DFT (r2SCAN) gives rhombohedral Be3GaHf2 [R-3m] (NSP calculation) a density ρ of 9.16 g/cm^3, a cohesive energy E_c of 4.73 eV per atom and a Fermi-level density of states of 0.83 per eV per atom.

DFT (r2SCAN) gives ScMgCo3Ni [R3m] a density ρ of 6.31 g/cm^3, a cohesive energy E_c of 4.30 eV per atom and a Fermi-level density of states of 0.775 per eV per atom.